With r2SCAN ΔSCF on r2SCAN+rVV10 geometries, we obtain for a C atom (bonded to 3 H and N; one of 6 alike) of intact adsorbed SiH(NMe2)3 on Ir(111), with a quarter layer of O in fcc hollows (2×2) (coverage 0.98 per nm²) (remark: not checked against measurements; at best metastable, as a reacted form is lower) a work-function-corrected C 1s BE shift (adsorbate-free surface Φ added) relative to C coordinated to 3 H and one N in tris(dimethylamino)silane (TDMAS) vapor of -0.23 eV.

Calculations on a C atom (in C2H3O2; bonded to 2 O and C) of the adsorbed product of the step OH* + AcOH → OAc* + H2O on hydroxylated (111) surface of bixbyite-type In₂O₃ with a bridging OH coverage of 3.4 nm⁻² (θ = 0.56 nm⁻²) with r2SCAN ΔSCF on r2SCAN+rVV10 geometries (remark: not checked against measurements; the product may have lower forms; less sure, as electrons probably drifted into a level that the hole pulls down) yield a ΔEB(C 1s) relative to C coordinated by 2 O and one C in AcOH gas of -2.26 eV and a final-state contribution to the C 1s core-level shift relative to C bonded to 2 O and C in gas-phase AcOH of -1.86 eV.

With HSE06 ΔSCF on r2SCAN+rVV10 geometries, we obtain for a C atom (bonded to 3 H and Al) of intact adsorbed AlMeCl2 on amorphous HfO₂ with 6.7 OH groups/nm² (θ = 0.84 nm⁻²) (remark: not checked against measurements; one small patch, and a learned potential made the glass; partly dissociated, with a bond stretched by over 18%) a core-level C 1s binding-energy shift (relative to C bonded to 3 H and Al in gaseous AlMeCl2) of -2.83 eV.

Calculations on a C atom (bonded to 2 H, O and C) of intact adsorbed EtOH on clean wurtzite ZnO(101̄0) (θ = 0.75 nm⁻²) with r2SCAN ΔSCF on r2SCAN+rVV10 geometries (remark: not checked against measurements) yield a ΔBE C 1s vs. C bonded to 2 H, O and C in EtOH(g) of -0.31 eV, an initial-state part of the C 1s shift (relative to C bonded to 2 H, O and C in gaseous EtOH) of 1.05 eV and a final-state (screening) part of the C 1s shift (relative to C bonded to 2 H, O and C in gaseous EtOH) of -1.36 eV.

With RPBE ΔSCF on r2SCAN+rVV10 geometries, we obtain for a C atom (in C5H5Mg; bonded to H, 2 C and Mg; one of 5 alike) of the adsorbed product of the step N-H* + MgCp2 → N-Mg(C5H5)* + CpH on TiN(111) slab capped by a complete layer of NH in place of the next N plane (θ = 1.08 nm⁻²) (remark: not checked against measurements; an idealized termination; the product may have lower forms; the hole is probably overscreened in this small cell) a core-level C 1s binding-energy shift (relative to C bonded to H, 2 C and Mg in gaseous MgCp2, after adding the adsorbate-free surface's work function) of -2.47 eV.

Calculations on a C atom (bonded to 1 C at 1.55 Å and 3 Si at 1.89 to 1.94 Å; bonded to the added C; 1.3 Å into the 4H-SiC from the interface) at C on Si's site (charge -1; spin moment 1 μB; 2.3 Å into the 4H-SiC from the interface) in a stack of SiO₂ on (11̄00)-oriented SiC (4H polytype) with r2SCAN ΔSCF on HSE06 geometries (remark: atoms' shifts narrowly missed their lab check; one small model of the interface; the mean of any spin-split line) yield a C 1s core-level shift (CLS) referenced to the average binding energy inside the 4H-SiC with the defect absent of 0.22 eV.

Calculations on a C atom (in C5H7O2; bonded to H and 2 C) of reacted acetylacetone (enol) (split into C5H7O2 (on Al) and H (on O)) on bare a-Al₂O₃ (θ = 0.90 nm⁻²) with r2SCAN ΔSCF on r2SCAN+rVV10 geometries (remark: not checked against measurements; one small patch, and a learned potential made the glass; other products may be lower) yield a C 1s core-level shift (CLS) referenced to the C with H and 2 C as bonded neighbors in an isolated Hacac molecule of 0.41 eV, an initial-state part of the C 1s shift (relative to C bonded to H and 2 C in gaseous Hacac) of 1.24 eV and a final-state (screening) part of the C 1s shift (relative to C bonded to H and 2 C in gaseous Hacac) of -0.83 eV.

Calculations on a C atom (in C6H17N3Zr; bonded to 3 H and N; one of 5 alike) of the adsorbed product of the step O-Zr(NMe2)3* + O → O-Zr(NMe2)2(NMeCH2)* + OH (earlier: Zr(NMe2)4 binds at O-H and loses NMe2 as HNMe2) on α-cristobalite SiO₂(101) surface with 4.9 single silanol groups per nm² (θ = 0.61 nm⁻²) with HSE06 ΔSCF on r2SCAN+rVV10 geometries (remark: not checked against measurements; the product may have lower forms) yield a C 1s XPS binding-energy shift referenced to the 8-atom mean for C bonded to 3 H and N in gaseous Zr[N(CH3)2]4 of -0.18 eV.

With r2SCAN ΔSCF on r2SCAN+rVV10 geometries, we obtain for a C atom (bonded to H, 2 C and Ru, and to W of the surface; one of 2 alike) of intact adsorbed RuCp2 on bare W(110) slab (θ = 0.88 nm⁻²) (remark: not checked against measurements; partly dissociated, with a bond stretched by over 18%) a vacuum-referenced C 1s binding-energy shift (work function of the adsorbate-free surface added) vs. C bonded to H, 2 C and Ru in gas-phase bis(cyclopentadienyl)ruthenium of -0.91 eV, an initial-state part of the C 1s shift (relative to C bonded to H, 2 C and Ru in gaseous RuCp2, after adding the adsorbate-free surface's work function) of 1.74 eV and a final-state (screening) part of the C 1s shift (relative to C bonded to H, 2 C and Ru in gaseous RuCp2, after adding the adsorbate-free surface's work function) of -2.65 eV.

Calculations on silver at an interstitial site in 4H-SiC (4H polytype, charge +1, atom: C with 4 Si at 1.82 to 2.07 Å and 1 Ag at 2.11 Å, 2.1 Å from the defect) with r2SCAN ΔSCF (remark: such values missed their lab check) yield a C 1s BE shift referenced to the same crystallographic site in the pristine host of 0.68 eV, a C 1s core-level binding energy shift relative to the average over C sites in the perfect crystal of 0.65 eV, an initial-state contribution to the C 1s core-level shift relative to the same site in the perfect crystal of 1.00 eV and a final-state relaxation contribution to the C 1s BE shift from the perfect-lattice value at the same site of -0.32 eV.

With PBEsol ΔSCF on r2SCAN+rVV10 geometries, we obtain for a C atom (in C5H16NSi, which has no bond to the surface; bonded to 3 H and N; one of 2 alike) of reacted SiMe3(NMe2) (turned into C5H16NSi (with H from the slab, with no bond to the surface)) on GaN(0001) with three OH and one H₂O per four outermost Ga atoms, one on each (θ = 0.95 nm⁻²) (remark: not checked against measurements; the slab has an unscreened polarization field; the surface is metastable, as it has a lower form; other products may be lower) an EB(C 1s) − EB(C 1s of C bonded to 3 H and one N in SiMe3(NMe2) gas) of 0.37 eV.

Calculations on a C atom (in C2H6N; bonded to 2 H and N, and to N of the surface) of reacted Sn(NMe2)4 (split into C4H12N2Sn (on Al and N), C2H6N (on Al and N) and C2H6N (on Al)) on clean AlN(101̄0) surface (θ = 0.59 nm⁻²) with PBEsol ΔSCF on r2SCAN+rVV10 geometries (remark: not checked against measurements; other products may be lower) yield a C 1s CLS w.r.t. C coordinated to 3 H and 1 N in a free Sn(NMe2)4 molecule of 0.72 eV.

Calculations on a C atom (in C4H9O; bonded to 3 H and C; one of 3 alike) of reacted tBuOH (split into C4H9O (on Si) and H (on Ge)) on H-terminated Si₀.₅Ge₀.₅(100)-(2×1) (one H per dimer atom) (θ = 0.82 nm⁻²) with HSE06 ΔSCF on r2SCAN+rVV10 geometries (remark: not checked against measurements; one random arrangement of the alloy; other products may be lower) yield a core-level C 1s binding-energy shift (relative to C bonded to 3 H and C in gaseous tBuOH) of -1.01 eV.

With r2SCAN ΔSCF on r2SCAN+rVV10 geometries, we obtain for a C atom (bonded to H, 2 C and Ru; C-C 1.41 to 1.43 Å, C-Ru 2.27 Å; one of 5 alike) of intact adsorbed RuCp2 on bare Rh(111) (coverage 1.01 per nm²) (remark: not checked against measurements; partly dissociated, with a bond stretched by over 18%; at best metastable, as a reacted form is lower) a vacuum-referenced C 1s binding-energy shift (work function of the adsorbate-free surface added) vs. C bonded to H, 2 C and Ru in gas-phase bis(cyclopentadienyl)ruthenium of -0.45 eV, an initial-state part of the C 1s shift (relative to C bonded to H, 2 C and Ru in gaseous RuCp2, after adding the adsorbate-free surface's work function) of 1.86 eV and a final-state (screening) part of the C 1s shift (relative to C bonded to H, 2 C and Ru in gaseous RuCp2, after adding the adsorbate-free surface's work function) of -2.31 eV.

Calculations on a C atom (in CH3ClSi; bonded to 3 H and Si) of reacted SiMeCl3 (split into CH3ClSi (on O and Ru) and 2 × Cl (on Ru)) on Ru(0001), with a quarter layer of O in hcp hollows (2×2) (coverage 0.99 per nm²) with PBEsol ΔSCF on r2SCAN+rVV10 geometries (remark: not checked against measurements; other products may be lower) yield a core-level C 1s binding-energy shift (relative to C bonded to 3 H and Si in gaseous SiMeCl3, after adding the adsorbate-free surface's work function) of -1.80 eV.

Calculations on a C atom (bonded to 3 H and C; one of 2 alike) of gaseous isobutene (free gas-phase molecule) with all-electron r2SCAN ΔSCF on r2SCAN+rVV10 geometries yield a ΔEB(C 1s) relative to C bound to 4 H in CH₄(g) of -0.14 eV.